Calculated properties

- Ni5GeS2 (I4/mmm), substitutional bromine on the sulfur site (Br_S), 1 in 8: r2SCAN meta-GGA (remark: doubtful: it includes the strain energy of another functional's geometry) ΔE_sub 0.5 eV
- enargite-type Cu3SbS4, substitutional tin on the copper site (Sn_Cu) (site 2 of 2), 1 in 12: SOGGA (remark: doubtful: it includes the strain energy of another functional's geometry) ΔE_sub 0.4 eV
- MoSi2-type Ti2Pd, substitutional manganese on the palladium site (Mn_Pd), 1 in 9: OFR2 (remark: doubtful: it includes the strain energy of another functional's geometry) ΔE_sub 1.1 eV
- tantalum germanide (TaGe) (P213), substitutional silicon on the germanium site (Si_Ge), 1 in 16: r2SCAN+SOC (remark: doubtful: it includes the strain energy of another functional's geometry) ΔE_sub -0.3 eV
- barium rhodium oxide (BaRh4O8) (R-3m), substitutional phosphorus on the oxygen site (P_O) (site 1 of 2), 1 in 16: DFT-LDA (remark: doubtful: it includes the strain energy of another functional's geometry) ΔE_sub 2.3 eV
- zirconium zinc nitride (Zr3Zn3N) (Fd-3m), substitutional tantalum on the zirconium site (Ta_Zr), 1 in 12: WC (remark: doubtful: it includes the strain energy of another functional's geometry) ΔE_sub 0.8 eV
- Zn4STe3 (P3m1), substitutional bismuth on the tellurium site (Bi_Te) (site 2 of 3), 1 in 12: r2SCAN meta-GGA ΔE_sub 2.0 eV
- K3NO3 (I4cm), substitutional sulfur on the oxygen site (S_O) (6-fold site), 1 in 12: r2SCAN+D4 ΔE_sub 0.5 eV